Simulation summary

Task: estimate the LAK with a full core hole on r2SCAN geometries result for an O atom (neighbours Ga at 1.87 Å (which has 5 O), Zn at 1.89 Å (4 O), Zn at 1.91 Å (4 O)) in a-Ga-Zn-O (cation ratio Ga:Zn = 2:1) (defect-free quenched configuration #5, spectral broadening 1 eV, measured ZnO peak used as the energy calibration standard) (remark: such values missed their lab check; a learned potential made the glass).
Answer: peak energy of the O K-edge absorption (5th of 5 peaks) 546.9 eV

Q: What does r2SCAN with a full core hole give for an O atom (neighbours Ga at 1.90 Å (which has 5 O), In at 2.01 Å (4 O), In at 2.03 Å (5 O); 2.67 Å from the defect) at an O vacancy (charge 0; the missing O was bonded to 4 In; nearest metals In at 1.9 Å, In at 2.3 Å, In at 2.6 Å, In at 2.6 Å and In at 2.8 Å) in amorphous In-Ga-Zn oxide (In:Ga:Zn = 3:1:1) (1 eV broadening, energy scale calibrated to ZnO's measured peak) (remark: such values missed their lab check; a learned potential made the glass; it may ionize in a larger cell)?
A: The peak energy of the O K-edge absorption (5th of 5 peaks) is 546.7 eV.

Q: What does r2SCAN with half a core hole give for an O atom (neighbours Ga at 1.83 Å (which has 4 O), Ga at 1.91 Å (4 O), Zn at 2.00 Å (5 O); 2.59 Å from the defect) at an O vacancy (charge 0; the missing O was bonded to 3 Ga; nearest metals Ga at 1.5 Å, Ga at 1.8 Å, Ga at 2.4 Å, Zn at 3.2 Å and Ga at 3.5 Å) in a-Ga-Zn-O (cation ratio Ga:Zn = 5:1) (spectral broadening 1 eV, measured ZnO peak used as the energy calibration standard) (remark: such values missed their lab check; a learned potential made the glass)?
A: The peak energy of the O K-edge absorption (5th of 5 peaks) is 547.0 eV.

Task: estimate the LAK with a full core hole on r2SCAN geometries result for an O atom (neighbours Ga at 1.84 Å (which has 4 O), Ga at 1.90 Å (5 O), In at 2.11 Å (5 O); 2.9 Å from the defect) at an O vacancy (charge +2; the missing O was bonded to 2 Ga and 1 Zn; nearest metals Ga at 1.9 Å, Zn at 2.6 Å, Ga at 2.6 Å, Ga at 3.3 Å and Zn at 3.4 Å) in In-Ga-Zn oxide (amorphous, 1:3:2 metal atomic ratio) (spectral broadening 1 eV, measured ZnO peak used as the energy calibration standard) (remark: such values missed their lab check; a learned potential made the glass).
Answer: peak energy of the O K-edge absorption (5th of 5 peaks) 544.7 eV